Simulation summary

Calculations on Be at the Mg position in Hg1 Mg1 Te6 Zn4 [P3m1, #156] (1 in 4) with r²SCAN yield a lattice constant a of 4.382 Å, a lattice constant c of 21.69 Å, a mean distance from the doped site to its 4 nearest neighbours of 2.503 Å and a change in volume per atom of -1.599 %.

Calculations on Cd at the Si position in zircon-type HfSiO4 (1 in 6) with r²SCAN yield a lattice constant a of 6.612 Å, a lattice constant c of 6.069 Å, a mean distance from the doped site to its 4 nearest neighbours of 2.135 Å and a change in volume per atom of 3.477 %.

Calculations on Fe substituting for Sn in SnS2 [Fd-3m] (6.25% Fe) with r²SCAN yield a lattice constant a of 10.38 Å, a mean distance from the doped site to its 6 nearest neighbours of 2.344 Å and a change in volume per atom of -1.469 %.

Calculations on Nb10Si7 [P-31m] with r²SCAN yield a lattice constant a of 7.681 Å and a lattice constant c of 5.315 Å.

Calculations on As at the Sc position in rock-salt ScS [Fm-3m, #225] (1 in 16) with r²SCAN yield a lattice constant a of 5.231 Å, a mean distance from the doped site to its 6 nearest neighbours of 2.625 Å and a change in volume per atom of 1.229 %.

Calculations on Al4 Ga1 In1 P6 [P3m1, #156] with r²SCAN yield a lattice constant a of 3.919 Å and a lattice constant c of 19.24 Å.

With GGA-PBEsol, we obtain for As at the S position in Ag3 Cr1 S4 [I-42m, #121] (1 in 16) a lattice constant a of 5.572 Å, a lattice constant c of 10.78 Å, a mean distance from the doped site to its nearest neighbour of 2.212 Å and a change in volume per atom of 0.571 %.

With HSE, we obtain for N at the O position (site 4 of 4) in B2 Ga2 O7 Sr1 [Cmcm, #63] (3.57% N) a lattice constant a of 11.78 Å, a lattice constant b of 8.356 Å, a lattice constant c of 5.756 Å, a mean distance from the doped site to its nearest neighbour of 1.464 Å and a change in volume per atom of 0.403 %.

With r²SCAN, we obtain for Cd at the Ga position in Ba1 Ga1 Mg1 [P4/nmm, #129] (1 in 8) a lattice constant a of 4.789 Å, a lattice constant c of 8.111 Å, a mean distance from the doped site to its 4 nearest neighbours of 2.992 Å and a change in volume per atom of 1.535 %.

With r²SCAN, we obtain for Ti at the Zr position in Ga9 Y1 Zr2 [P4/mmm, #123] (1 in 4) a lattice constant a of 4.112 Å, a lattice constant c of 12.40 Å, a mean distance from the doped site to its 12 nearest neighbours of 2.856 Å and a change in volume per atom of -1.421 %.

With r²SCAN, we obtain for Ti6Ru7Al16 [Fm-3m] a lattice constant a of 12.07 Å.

Calculations on Fe1 Nb1 O6 Pb2 [Amm2, #38] with GGA-PBEsol (remark: not the ground state) yield a lattice constant a of 8.054 Å, a lattice constant b of 5.582 Å and a lattice constant c of 5.626 Å.

Calculations on Bi at the Ta position (site 1 of 2) in O11 Sr1 Ta4 [P6322, #182] (1 in 8) with r²SCAN yield a lattice constant a of 6.289 Å, a lattice constant c of 12.45 Å, a mean distance from the doped site to its 6 nearest neighbours of 2.087 Å and a change in volume per atom of 1.570 %.

Calculations on a two-dimensional (2D) nanosheet of H1 I2 La1 with HSE yield a lattice constant a of 4.231 Å and a height between the outermost atoms of 4.338 Å.

With r²SCAN, we obtain for Au1 C1 Ni3 [Pm-3m, #221] a lattice constant a of 3.810 Å.

Calculations on Ga1 O1 Sc3 [Pmmm, #47] with r²SCAN yield a lattice constant a of 3.298 Å, a lattice constant b of 4.211 Å, a lattice constant c of 6.043 Å, a density of 4.363 g/cm³, a mean distance to the nearest neighbour of 2.345 Å and a mean distance from Ga to its 16 nearest neighbours of 3.243 Å.

With r2SCAN+rVV10, we obtain for Br at the Te position (site 2 of 7) in Hf1 Pd3 Se1 Te7 [P3m1, #156] (1 in 21) a lattice constant a of 3.978 Å, a lattice constant c of 22.66 Å, a mean distance from the doped site to its 3 nearest neighbours of 2.768 Å and a change in volume per atom of 0.287 %.

Calculations on Ga at the Si position in wurtz-stannite Cu2MnSiSe4 (1 in 4) with r²SCAN yield a lattice constant a of 7.903 Å, a lattice constant b of 6.774 Å, a lattice constant c of 6.519 Å, a mean distance from the doped site to its 4 nearest neighbours of 2.408 Å and a change in volume per atom of 0.591 %.

Calculations on Mg at the Ag position in Ag1 Au5 [P4/mmm, #123] (1 in 4) with r²SCAN yield a lattice constant a of 2.938 Å, a lattice constant c of 12.14 Å, a mean distance from the doped site to its 12 nearest neighbours of 2.890 Å and a change in volume per atom of -0.149 %.

Calculations on ordered Sc0.625In0.375N [P4mm, #99] with r²SCAN yield a lattice constant a of 3.221 Å and a lattice constant c of 18.31 Å.

Calculations on In at the Si position in ordered Si0.5Ge0.25Sn0.25 [Fmm2, #42] (1 in 16) with r²SCAN yield a lattice constant a of 4.094 Å, a lattice constant b of 9.714 Å, a lattice constant c of 10.33 Å, a mean distance from the doped site to its 4 nearest neighbours of 2.646 Å and a change in volume per atom of 0.950 %.

Calculations on Mg at the Mn position in Co3 Fe1 Mn1 Ni3 [Pmmm, #47] (1 in 4) with r²SCAN yield a lattice constant a of 3.437 Å, a lattice constant b of 3.655 Å, a lattice constant c of 7.165 Å, a mean distance from the doped site to its 12 nearest neighbours of 2.573 Å and a change in volume per atom of 0.569 %.

Calculations on Bi substituting for In in spinel CdIn2O4 [Fd-3m] (1 in 8) with r²SCAN yield a lattice constant a of 9.279 Å, a mean distance from the doped site to its 6 nearest neighbours of 2.336 Å and a change in volume per atom of 2.549 %.

Calculations on ZrPtGe [P63mc] with r²SCAN yield a lattice constant a of 4.298 Å, a lattice constant c of 6.747 Å, a density of 11.04 g/cm³, a mean distance to the nearest neighbour of 2.628 Å and a shortest distance between two atoms of 2.578 Å.